Calculated properties

[LAK] trigonal ordered AlP0.5Sb0.5(11-20) slab in P3m1, thickness t = 12.3 Å: ionization energy = 4.96 eV
[HSE06@PBE] cubic HfSiO4 (hafnium orthosilicate) in F-43m, (110)-oriented surface, thickness t = 8.7 Å: ionization energy = 7.15 eV
[revTPSS] orthorhombic In3AsSb2(010) slab in Imm2, thickness t = 13.5 Å: ionization energy = 4.61 eV
[DFT (r2SCAN)] monoclinic Sr4CuCoN4(100) slab in C2/m, thickness t = 6.2 Å: ionization energy = 1.92 eV
[DFT (PBEsol)] aragonite-type strontium carbonate(001) slab, thickness t = 4.2 Å: ionization energy = 5.02 eV
[PW91] orthorhombic In2BAs3(100) slab in Imm2, thickness t = 3.9 Å: ionization energy = 4.97 eV
[DFT (PBE)] monoclinic MgSiO3 (magnesium metasilicate) in C2/m, (001)-oriented surface, thickness t = 5.6 Å: ionization energy = 6.40 eV
[DFT (PBE)] trigonal Sr2H3I(11-20) slab in P-3m1, thickness t = 8.5 Å: ionization energy = 3.90 eV
[r2SCAN+D3(BJ)] Sn2S3Se in Cm, sheet, 2 layers (remark: doubtful): ionization energy = 6.46 eV
[DFT-LDA] alpha-lead monoxide in P4/nmm, 2D sheet, 2 ML: ionization energy = 4.66 eV
[DFT (PBE)] GeSiO4 in C2221, (110) surface, 10.2 Å film: ionization energy = 8.36 eV
[HSE06@PBE] Mo3Se5S, 2D sheet (remark: doubtful): ionization energy = 5.61 eV
[HSEsol] CaF2, (010) film, about 7 Å thick, with H for the outermost F: ionization energy = 6.60 eV
[DFT (PBE)] orthorhombic CdZn2Se3(010) slab in Imm2, thickness t = 6.2 Å: ionization energy = 5.75 eV
[HSE06@PBE] orthorhombic GaAl2As3(100) slab in Imm2, thickness t = 4.1 Å: ionization energy = 5.93 eV
[PBE+D3(BJ)] WMoSe4 in C2/m, sheet, 3 layers: ionization energy = 4.91 eV
[DFT (PBE)] rutile hafnium dioxide(001) slab in P42/mnm, thickness t = 8.1 Å: ionization energy = 5.21 eV
[DFT (r2SCAN)] zincblende cuprous chloride(110) slab, thickness t = 9.4 Å: ionization energy = 5.35 eV
[HSE06@PBE] rhombohedral ordered GaTe0.5Se0.5 in R3m, 2D sheet, 3 ML (remark: doubtful): ionization energy = 4.85 eV
[AM05] monoclinic Al4GeO8(001) slab in C2/m, thickness t = 7.6 Å: ionization energy = 6.63 eV
[DFT (PBEsol)] rhombohedral GaAlNAs(11-20) slab in R3m, thickness t = 5.4 Å: ionization energy = 5.03 eV
[DFT (PBE)] alpha-quartz germanium oxide(0001) slab in P3121, thickness t = 7.7 Å: ionization energy = 8.21 eV
[PBEsol+D3] MgZnO2 in R3m, (11-20) surface, 8.2 Å film: ionization energy = 5.47 eV
[DFT-LDA] rhombohedral B2NP(11-20) slab in R3m, thickness t = 8.6 Å: ionization energy = 4.98 eV